1. cubic wolfram (Im-3m, cubic), N adatom on the (110) surface, N adsorbed at the step of unreconstructed vicinal (5 4 -1), binding to 2 W on the terrace and 1 at the foot of the step, 11.6 Å wide terraces, one N every 8.2 Å along the [1-11] step direction: DFT (PBEsol) height relative to the unrelaxed step edge -1.12 Å, signed horizontal distance from the ideal, unrelaxed step edge (downhill positive) 3.09 Å, minimum N-W distance 1.96 Å